First-principles data

With HSE06+D3(BJ), we obtain for VSn4Te10 (space group P-3m1) an electronic DOS in a window of about ±0.4 eV centered on the Fermi energy of 0.377 states/eV per atom, a spin polarization near the Fermi level of 2.40 % and a maximum local spin moment of 2.087 μ_B.

With LDA, we obtain for TiCu₄Cd (space group F4̄3m) an E_form of -0.1 eV atom⁻¹.

With PBEsol, we obtain for RuFeCoGa (space group P42/mmc) an electronic DOS in a window of about ±0.4 eV centered on the Fermi energy of 0.692 states/eV per atom, a spin polarization near the Fermi level of 15.66 %, a maximum local spin moment of 2.788 μ_B and an energy relative to the F4̄3m ordering of -7.732 meV/atom.

With PBEsol, we obtain for In₃Ga₄SbAs₆ (space group R3m) (+2% biaxial strain in the (0001) plane, other dimensions held) an E_strained − E_unstrained of 8.404 meV/atom and an average in-plane stress (σxx + σyy)/2 (tensile > 0) of 2.579 GPa.

With PBEsol, we obtain for AgNiS₂ (space group P6₃/mmc) (remark: doubtful) an electronic DOS in a window of about ±0.2 eV centered on the Fermi energy of 0.607 states/eV per atom.

Calculations on CaSnTe₂ (space group P4/mmm) with PBEsol (remark: doubtful) yield a calculated band gap of 0.2 eV.

Calculations on 3R-tungsten disulfide (space group R3m) (+0.5% uniaxial strain along [1-100]) with M06-2X yield a calculated lowest direct band-gap energy E_dir of 4.242 eV. As measured, unstrained WS2 (3R, R3m) has a smallest direct gap of 2.06 eV (77 K, A exciton transition energy, exciton binding not added).

With B3PW91, we obtain for Au3NbTe4 (space group P-42m) a calculated band gap of 0.4 eV.